DFT results

Compound	Symmetry	Case	Theory	Remark	Result
β-Ga2O3	C2/m	N_O-H_i complex, charge +1, spin 1/2, on the O site with 3 Ga at a mean 1.87 Å, about C1 symmetry, nucleus: Ga with 3 O at 1.80 to 1.94 Å and 1 N at 1.87 Å, 1.87 Å from the atom with the most spin	DD-PBE0 on HSE06 geometries	this charge is never the stable one	quadrupole coupling eQVzz/h of ⁶⁹Ga 43.4 MHz; net spin on the atom (in its Voronoi cell) -0.001 electrons
H-covered Si(001)-2×1, strained by −1.5% in its plane	-	reaction H(g) + H* → H2(g) (abstraction by a radical) at a surface Si atom, 2.29 nm² cell	HSE06-D3(BJ)//r2SCAN+rVV10	not checked against measurements	reaction energy (from the separated reactants to the separated products) -1.07 eV; reaction energy (from the separated reactants to the adsorbed products, before desorption) -1.12 eV; desorption energy of the gaseous product 0.05 eV
*CH3NH2 → *CH2NH2 + *H on the Co/Si-terminated CoSi(100) facet	-	-	harmonic transition-state theory on rev-vdW-DF2	this method missed its lab check on barriers	log10 of the forward rate constant in s⁻¹ (200 °C) 2.3; log10 of the forward rate constant in s⁻¹ (300 °C) 4.0; log10 of the forward rate constant in s⁻¹ (400 °C) 5.2; log10 of the backward rate constant in s⁻¹ (300 °C, per site at unit coverages) 7.4; log10 of the reaction probability per collision from the gas (300 °C) -0.9
4H-SiC substrate with its polar faces covered by nitrided SiO2	-	O atom (bonded to 1 H at 1.03 Å, 1 C at 1.57 Å and 1 Si at 1.79 Å; bonded to the added H; 0.7 Å into the amorphous SiO2 from the interface at the C face (000-1) of 4H-SiC) at interstitial H (charge +1; 0.8 Å into the amorphous SiO2 from the interface at the C face (000-1) of 4H-SiC) in a stack	r2SCAN ΔSCF on HSE06 geometries	atoms' shifts narrowly missed their lab check; one small model of the interface	core-level O 1s binding-energy shift (relative to the mean line inside the amorphous SiO2 without the defect) 2.46 eV
first intermediate in the aqueous cleavage of the Si-N bond of Si(OSiH3)(NH2)2-NHSiH3 (a cluster model of silicon oxynitride) by H3PO4	-	3 further explicit waters, etchant at 1 mol/L, associative path; at this point: adduct	ωB97M-V/SMD//B3LYP-D4	-	Si-N Wiberg bond order (bond to the leaving group) 0.77; intrinsic atomic orbital charge on the central Si 1.76 e; intrinsic atomic orbital charge on the leaving N -1.18 e
β-Si3N4(0001) with 6.0 NH2 and 6.0 NH per nm²	-	band of the symmetric Si-Cl stretch of Cl bonded to Si (mixed with the skeletal bend at Si bonded to C, two Cl and N; one mode per cell) at the reacting site after the step N-H* + Si(nPr)Cl3 → N-Si(nPr)Cl2* + HCl, 1.5 nm² cell	DFT (PBEsol)	not checked against measurements; the product may have lower forms; less sure, as it couples to atoms that were held; rough, from few k-points	infrared intensity (per cell, summed over both in-plane directions) 36 km/mol
bare Co(0001)	-	reaction Ru(EtCp)2 → C14H17Ru* + H* (by C-H scission; Ru(EtCp)2 = bis(ethylcyclopentadienyl)ruthenium) at a full inhibitor layer of butanethiol (bound by BuSH → C4H9S* + ½ H2; 6.1 per nm²), less one molecule per cell,, 1.47 nm² cell, gas at 10 Pa	transition-state theory on rev-vdW-DF2//r2SCAN+rVV10	not checked against measurements; an unconfirmed saddle; assumes that the H is carried off; with estimated vibrations	log10 of the net rate per site in s⁻¹, ignoring competing reactions (150 °C) -14.2; log10 of the net rate per site in s⁻¹, ignoring competing reactions (250 °C) -11.8; log10 of the net rate per site in s⁻¹, ignoring competing reactions (350 °C) -10.1
third intermediate in the aqueous cleavage of the Si-O bond of Si(OSiH3)(OH)2-OSiH3 (a cluster model of SiO2) by water (helped by HF)	-	3 further explicit waters, etchant at 1 mol/L, associative path; at this point: adduct	ωB97M-V/SMD//B3LYP-D4	-	Si-O Wiberg bond order (bond to the leaving group) 0.36; intrinsic atomic orbital charge on the central Si 1.88 e; intrinsic atomic orbital charge on the leaving O -0.84 e
ScSi	Cmcm	off-center O on Si's site	r2SCAN + defect scattering theory	not checked against measurements; another form has nearly the same energy	residual resistivity in the dilute limit (averaged over directions) 49.5 μΩ cm per at.%; residual resistivity in the dilute limit (along a) 84.9 μΩ cm per at.%; residual resistivity in the dilute limit (along b) 50.5 μΩ cm per at.%; residual resistivity in the dilute limit (along c) 13.1 μΩ cm per at.%
electron-induced ion-pair dissociation of gaseous ScCl3(PH3) into PH3⁺ and ScCl3⁻	-	-	CCSD(T)//ωB97X-D3(BJ)	not checked against measurements	thermochemical threshold energy at 0 K 9.03 eV
Mo(CO)6/diamond(100)-(2×1) with one H on every dimer atom	-	molecularly adsorbed at 0.99 per nm²	r2SCAN+rVV10	not checked against measurements	adsorption energy (negative if bound) -0.38 eV
CH3F adsorbed on hydroxylated monoclinic HfO2(-111), with 2.3 terminal OH and 2.3 bridging OH per nm²	-	coverage 0.76 per nm², intact	r2SCAN+rVV10	-	deformation energy of the surface 0.09 eV; deformation energy of the adsorbate 0.04 eV; interaction energy of the deformed adsorbate and surface -0.94 eV; nonlocal dispersion term of the adsorption energy -0.20 eV; zero-point energy change on adsorption 0.06 eV; highest harmonic wavenumber of the adsorbate 3175 cm-1
Al-substituted SiGe (F-43m, 3.7% Al occupancy on the Ge site, 8.7×10²⁰ cm⁻³)	-	ordered-alloy model without spin-orbit coupling, periodic arrangement of neutral dopant atoms, undoped bulk r2SCAN cell dimensions	HSE06 on r2SCAN geometries	not checked against measurements	Fermi level below the valence band edge 0.324 eV; Fermi level below the conduction band edge 1.331 eV
WF6 adsorbed on a free monolayer of MoS2	-	coverage 0.72 per nm², intact	r2SCAN+rVV10	not checked against measurements	adsorption energy (negative if bound) -0.29 eV
Ti(CH3)Cl3(g) + 6 SiHCl3(g) → TiSi2(s) + SiCl3CH3(g) + 3 SiCl4(g) + 6 HCl(g)	-	-	ωB97M(2) with measured sublimation enthalpies and rev-vdW-DF2's formation energy of the solid	the same calculation in ωB97M-V missed its lab check	reaction enthalpy at 298 K 2.82 eV
Si32P4O74 supercell representing PSG with Si/P = 8	-	one CH4 molecule, lowest-energy site in one cell, centered 2.99 Å from the nearest atom of the pristine glass, shortest contact H–O 2.53 Å	r2SCAN+rVV10	not checked against measurements; the glass is a bond-switching model	solution energy (from the free gas, negative if bound) -0.31 eV; zero-point correction to the solution energy 0.07 eV